Computed values

Bi$_7$Mg$_8$ (space group P-3m1), (01-13) surface by r2SCAN+rVV10 => specific surface energy 0.43 J/m²
Zn$_3$CuPt$_9$Ni$_2$Sc (space group Pmmm), (1 0 1) surface by r2SCAN meta-GGA => specific surface energy 1.65 J/m²
SnGa$_2$MgN$_4$ (space group I-42m), (1 0 2) surface by r2SCAN meta-GGA => specific surface energy 1.88 J/m²
SnAl$_2$MgN$_4$ (space group Pc), (2 1 0) surface by r2SCAN meta-GGA (remark: may be polar) => specific surface energy 2.07 J/m²
BeSr$_2$Sb$_2$ (space group Pmmn), (0 1 1) surface by r2SCAN+rVV10 => specific surface energy 0.58 J/m²
Pd$_3$Se$_4$ (space group Fd-3m), (2 1 0) surface by r2SCAN meta-GGA => specific surface energy 0.62 J/m²
Sn$_2$Ca$_6$O (space group Fm-3m), (3 3 1) surface by r2SCAN meta-GGA (remark: may be polar) => specific surface energy 0.86 J/m²
Mn3N (space group Cmcm), (010) surface by r2SCAN meta-GGA => specific surface energy 1.10 J/m²
Ni$_2$CuTe$_2$ (space group Pmm2), (0 1 2) surface, NM calculation by r2SCAN meta-GGA => specific surface energy 0.39 J/m²
InSiAsO$_6$ (space group P312), (11-22) surface by r2SCAN meta-GGA => specific surface energy 1.47 J/m²
ordered Cs$_{0.5}$Rb$_{0.5}$F (space group Pnma), (1 2 2) surface by r2SCAN meta-GGA => specific surface energy 0.26 J/m²
Be2Sn3Se3S3Cl4 (space group P2/m), (10-2) surface by r2SCAN meta-GGA => specific surface energy 0.14 J/m²
Zn$_3$Ni (space group I4/mmm), (1 1 0) surface, NM calculation by r2SCAN meta-GGA => specific surface energy 1.41 J/m²
Tl2Ge2O7 (space group C2/m), (111) surface by r2SCAN meta-GGA => specific surface energy 0.93 J/m²
ZrBa$_6$O$_8$ (space group Fm-3m), (4 1 0) surface by r2SCAN meta-GGA => specific surface energy 0.58 J/m²
Cd2ZnTeSe2 (space group P3m1), (01-13) surface by r2SCAN+rVV10 => specific surface energy 0.53 J/m²
YSi (space group Fm-3m), (2 1 0) surface by r2SCAN+rVV10 (remark: perhaps lowered by a distortion) => specific surface energy 0.75 J/m²
Ta$_4$IrRhIn$_2$Bi$_8$O$_{28}$ (space group P1), (0 1 1) surface by r2SCAN meta-GGA (remark: may be polar) => specific surface energy 1.00 J/m²
Zr$_{30}$In$_4$BCBi$_{18}$ (space group P31m), (10-10) surface by r2SCAN meta-GGA => specific surface energy 0.93 J/m²
W$_3$Sn$_2$K$_2$O$_{12}$ (space group I2$_1$3), (3 1 0) surface by r2SCAN meta-GGA => specific surface energy 0.36 J/m²
Ga$_2$S$_3$ (space group I4$_1$/amd), (1 1 2) surface by r2SCAN meta-GGA => specific surface energy 0.28 J/m²
MnAuB (space group Cmcm), (010) surface by r2SCAN meta-GGA => specific surface energy 1.45 J/m²
Ta$_4$Cu$_2$O$_{11}$ (space group C2/c), (1 0 -1) surface by r2SCAN+U => specific surface energy 1.24 J/m²
La2Mn2Ni15 (space group R-3m), (0001) surface by r2SCAN meta-GGA => specific surface energy 1.82 J/m²